three-step thermal ALD of Mo on Mo(110) with the pulse sequence MoCp(C3H5)(CO)2–NH₃–H₂, doses: 10 Pa for 2 s then 100 Pa for 10 s then 100 Pa for 10 s, with 5 s purges by a mean-field microkinetic model on r2SCAN+rVV10//rev-vdW-DF2 (worse than guessing on published processes) (remark: this model missed its lab check; the precursor already loosens a ligand as it lands; the model has no sink for the precursor's carbon, so any that stays limits growth; no growth of Mo, with solid C favoured; that may be false, as this functional puts deposition too far uphill) → net number of Mo atoms deposited per unit area per cycle at 100 °C 0.00 atoms/nm²